Simulation summary

DFT-HSE06 run on ordered Hf₀.₅Zr₀.₅O₂ (Cmmm, no. 65), point defect Asᵢ (remark: a lower state may be missing; the guest may have taken a host atom's site; the host's gap may be too narrow; this method missed its lab check) finished: (3+/−) CTL above the VBM = 3.58 eV, (3+/−) CTL below the CBM = 1.74 eV
r2SCAN+rVV10 with HSE06 band edges run on ordered In₀.₇₅Al₀.₂₅As (P4̄3m, no. 215), point defect H_As, alloy with an ordered atomic arrangement (remark: spin-orbit coupling matters here, and is left out) finished: (2+/0) CTL above the VBM = 0.39 eV, (2+/0) CTL below the CBM = 0.65 eV
DFT-HSE06 run on monoclinic hafnium oxide, point defect Si_Hf, spin magnetic moments of 1 and 0 μB in charge states -1 and -2, respectively finished: (−/2−) CTL above the VBM = 5.00 eV, (−/2−) CTL below the CBM = 0.72 eV
DFT-HSE06 run on HfSiO4 (I41/amd), vacancy of Si, net spin 4 μB at charge +2 and 3 μB at charge +1, in a metastable form at charge +1 (remark: the same atoms are lower as another defect) finished: (2+/+) CTL above the VBM = 0.54 eV, (2+/+) CTL below the CBM = 6.71 eV
rev-vdW-DF2 run on vanadium-for-tungsten substitution paired with an adjacent hydrogen adatom in free-standing 2H-phase monolayer WS₂ (remark: the same atoms are lower as another defect; such values missed their lab check) finished: (0/−) CTL above the VBM = 1.82 eV, (0/−) CTL below the CBM = 0.04 eV, ε(0/-1) vs. vacuum = -4.11 eV
DFT-HSE06 run on zinc-blende gallium phosphide (F4̄3m, no. 216), point defect Au_Ga, spin magnetic moments of 1 and 0 μB in charge states -1 and -2, respectively finished: (−/2−) CTL above the VBM = 1.02 eV, (−/2−) CTL below the CBM = 1.24 eV
DD-RSH-CAM run on rhombohedral barium titanate, point defect Crᵢ (remark: a lower state may be missing; less sure for a partly filled d or f shell; an unsure finite-size correction; this method missed its lab check) finished: (6+/3+) CTL above the VBM = 0.79 eV, (6+/3+) CTL below the CBM = 4.51 eV
DFT-HSE06 run on alpha-quartz silica (P3₂21, no. 154), point defect Nᵢ, total magnetization (μB): 1 for q = -2, 0 for q = -3, metastable minimum for q = -2 (remark: one charge is never the lowest (negative U); an unsure charge correction) finished: (2−/3−) CTL above the VBM = 5.49 eV, (2−/3−) CTL below the CBM = 2.33 eV
DFT-HSE06 run on beta-silicon nitride, nearest-neighbor Hᵢ–P_Si pair, lowest-energy structure taken separately for each charge (remark: the pair may not be bound; not checked against measurements) finished: (2+/0) CTL above the VBM = 2.30 eV, ∂(ε(+2/0) − E_VBM)/∂P = 9 meV/GPa, d(E_C − E_T)/dp, +2/0 level = 4 meV/GPa
DD-RSH-CAM run on alpha-calcium fluoride, point defect Cl_F (remark: the carriers may be the host's own; a charge may not be stable; the host's gap may be too wide) finished: (4+/2+) CTL above the VBM = 3.05 eV, (4+/2+) CTL below the CBM = 10.30 eV, (2+/0) CTL above the VBM = 4.25 eV, (2+/0) CTL below the CBM = 9.09 eV
rev-vdW-DF2 run on Se-site Br in free-standing InSe single layer (remark: a shallow level, mostly set by the cell's size; depends on the cell's size; such values missed their lab check) finished: (+/0) CTL above the VBM = 1.10 eV, (+/0) CTL below the CBM = 0.37 eV, ε(+1/0) vs. vacuum = -5.06 eV
DFT-HSE06 run on O-site N in amorphous Ga-Zn mixed oxide ([Ga]:[Zn] = 1:5), average of 4 substituted O sites with 1 Ga and 3 Zn neighbors (remark: a learned potential made the glass; not checked against measurements, and a related check on crystals missed) finished: (+/−) CTL above the VBM = 1.34 eV
DFT-HSE06 run on Sn-site Ge in free-standing SnO single layer (remark: the defect holds the carrier little better than the perfect sheet does; such values missed their lab check) finished: (0/−) CTL above the VBM = 3.70 eV, (0/−) CTL below the CBM = 0.29 eV, ε(0/-1) vs. vacuum = -2.40 eV
DFT-HSE06 run on ordered Ge₀.₂₅Si₀.₇₅ (P4̄m2, no. 115), point defect Co_Ge, alloy with an ordered atomic arrangement (remark: less sure for a partly filled d or f shell; this method missed its lab check) finished: (0/−) CTL above the VBM = 0.49 eV, (0/−) CTL below the CBM = 0.44 eV
DD-RSH-CAM + a hydrogenic model with r2SCAN's band mass run on inverse spinel zinc orthostannate (P4₁22, no. 91), point defect Er_Zn, Wyckoff position 4c, coordinated by 4 O at an average distance of 1.99 Å (remark: the host's gap may be too wide; this method missed its lab check; 4f levels left out) finished: (+/0) CTL above the VBM = 4.75 eV, (+/0) CTL below the CBM = 0.03 eV
DFT-r2SCAN run on wurtzite gallium nitride (P6₃mc, no. 186), nearest-neighbor Va_N–Li_Ga pair, spin magnetic moments of 0 and 1 μB in charge states +1 and 0, respectively (remark: one charge is never the lowest (negative U); this method missed its lab check) finished: (+/0) CTL above the VBM = 0.76 eV, (+/0) CTL below the CBM = 1.60 eV
G0W0@r2SCAN + r2SCAN+rVV10 relaxation energies run on monoclinic arsenic triselenide (P2₁/c, no. 14), point defect Znᵢ (remark: a lower state may be missing; not converged with the cell's size; not checked against measurements) finished: (2+/0) CTL above the VBM = 1.31 eV
DD-r2SCAN run on rhombohedral LaAlO3 (R-3c), N on O's site, in its lowest form at each charge (remark: not checked against measurements) finished: (0/−) CTL above the VBM = 2.53 eV
DFT-HSE06 run on alpha-germanium telluride, point defect Ru_Ge (remark: spin-orbit coupling matters here, and is left out; less sure for a partly filled d or f shell; a charge may not be stable; this method missed its lab check) finished: (3−/4−) CTL above the VBM = 0.67 eV, (3−/4−) CTL below the CBM = 0.06 eV
DFT-r2SCAN run on β-gallium oxide, point defect C_O, O site with 3 Ga ligands, mean bond length 1.91 Å, net spin moment 0 μB when the charge is +2 and 1 μB when it is +1, metastable geometry at charge +1 (remark: one charge is never the lowest (negative U); this method missed its lab check) finished: (2+/+) CTL above the VBM = 1.83 eV, (2+/+) CTL below the CBM = 1.19 eV
r2SCAN with HSE06 band edges run on c-silicon, point defect Mo_Si (remark: less sure for a partly filled d or f shell; a charge may not be stable) finished: (0/−) CTL above the VBM = 1.12 eV, (0/−) CTL below the CBM = 0.02 eV; vs experimental value: Si (Fd-3m): defect level above the valence band = 0.3 eV (for Mo, acceptor)
G0W0@r2SCAN + r2SCAN relaxation energies run on 4H-silicon carbide, point defect Ca_C, substitutional site 2b, coordination number 4 with Si ligands, mean bond length at the site 1.88 Å (remark: an unsure finite-size correction; the host's gap may be too narrow; not converged with the cell's size; not checked against measurements) finished: (4+/3+) CTL above the VBM = 0.39 eV, (3+/2+) CTL above the VBM = 1.02 eV
DFT-HSE06 run on O interstitial in amorphous Ga-Zn-O (Ga:Zn = 1:1), at a site where it rests at charge 0 as a peroxide ion, with O bonded to Zn at 2.02 Å, Ga at 2.04 Å, Zn at 2.25 Å, and O bonded to Zn at 1.99 Å, Zn at 2.02 Å (remark: a learned potential made the glass; not checked against measurements, and a related check on crystals missed; one site in one model) finished: (0/2−) CTL above the VBM = 1.69 eV
DFT-HSE06 run on Al7BN8 (Cm), Zn on Al's site, an ordered alloy, on the 4b site with 4 N neighbours at a mean 1.90 Å (remark: a charge may not be stable; the host's gap may be too narrow; not checked against measurements) finished: (3+/2+) CTL above the VBM = 0.02 eV, (3+/2+) CTL below the CBM = 5.04 eV
r2SCAN with HSE06 band edges run on wurtzite AlN (P63mc), interstitial Co (remark: a lower state may be missing; less sure for a partly filled d or f shell; the host's gap may be too narrow) finished: (+/0) CTL above the VBM = 4.14 eV, (+/0) CTL below the CBM = 1.46 eV, (0/−) CTL above the VBM = 4.63 eV, (0/−) CTL below the CBM = 0.97 eV
DFT-HSE06 run on zinc-blende InSb (F-43m), Sn on Sb's site (remark: an unsure finite-size correction; spin-orbit coupling matters here, and is left out; may be too deep; this method missed its lab check) finished: (0/−) CTL above the VBM = 0.10 eV, (0/−) CTL below the CBM = 0.27 eV
HSE06 + a hydrogenic model with r2SCAN's band mass run on zinc-blende aluminum arsenide, point defect Naᵢ (remark: a lower state may be missing; this method missed its lab check) finished: (+/0) CTL above the VBM = 2.05 eV, (+/0) CTL below the CBM = 0.04 eV
r2SCAN+rVV10 with spin–orbit coupling run on 2% biaxially tensile-strained free-standing ML 2H-WSe₂ containing one W_Se defect (remark: such values missed their lab check) finished: (0/−) CTL above the VBM = 0.99 eV, (0/−) CTL below the CBM = 0.18 eV, ε(0/-1) vs. vacuum = -4.18 eV
dielectric-dependent range-separated hybrid r2SCAN run on hydrogen adatom on free-standing single-layer 1T-HfSe₂ (remark: depends on the cell's size; the same atoms are lower as another defect; one charge is never the lowest in HSE06 (negative U); such values missed their lab check) finished: (0/−) CTL above the VBM = 1.31 eV, (0/−) CTL below the CBM = 0.75 eV, ε(0/-1) vs. vacuum = -5.19 eV
DFT-HSE06 run on B-tantalum pentoxide, point defect Ptᵢ (remark: not converged with the cell's size; a lower state may be missing; spin-orbit coupling matters here, and is left out; less sure for a partly filled d or f shell; a charge may not be stable; an unsure finite-size correction; the carriers may be the host's own; the host's gap is unsure; this method missed its lab check) finished: (6+/5+) CTL above the VBM = 0.16 eV, (6+/5+) CTL below the CBM = 4.60 eV
DFT-HSE06 run on 2H-molybdenum ditelluride, point defect Ge_Te (remark: a lower state may be missing) finished: (0/−) CTL above the VBM = 0.92 eV, (0/−) CTL below the CBM = 0.29 eV
DD-RSH-CAM + a hydrogenic model with r2SCAN's band mass run on w-indium nitride, point defect Siᵢ (remark: an unsure finite-size correction; a lower state may be missing; this method missed its lab check) finished: (4+/3+) CTL above the VBM = 0.60 eV, (4+/3+) CTL below the CBM = 0.09 eV, (3+/2+) CTL above the VBM = 0.63 eV, (3+/2+) CTL below the CBM = 0.05 eV, (2+/+) CTL above the VBM = 0.66 eV, (2+/+) CTL below the CBM = 0.02 eV